Calculated properties

| Formula | Symmetry | System | Method | Remark | Result |
|---|---|---|---|---|---|
| cubic cobalt metal | Fm-3m, cubic | N interstitial (N$_{i}$), 1 bar N$_2$ atmosphere, ferromagnetic host, assuming solid solution only with no compound formed | PBEsol on rescaled RPBE geometries | the same calculation in RPBE missed its lab check on heats of solution; beyond the dilute limit, so only a formal value | log₁₀ solubility of N (N/host atomic ratio) at 100 °C -0.6 |
| Al | Fm-3m | interstitial N, under 1 bar each of NH3 and H2, if no compound forms | PBEsol on rescaled r²SCAN geometries | the same calculation in r2SCAN missed its lab check on heats of solution; beyond the dilute limit, so only a formal value | log₁₀ solubility of N (N/host atomic ratio) at 100 °C 0.8; log₁₀ solubility of N (N/host atomic ratio) at 400 °C 1.1; log₁₀ solubility of N (N/host atomic ratio) at 800 °C 1.4 |
| Mo | Im-3m | interstitial N, under 1 bar each of NH3 and H2, if no compound forms | r²SCAN | this method missed its lab check on heats of solution | log₁₀ solubility of N (N/host atomic ratio) at 100 °C -15.0; log₁₀ solubility of N (N/host atomic ratio) at 400 °C -7.5; log₁₀ solubility of N (N/host atomic ratio) at 800 °C -3.8 |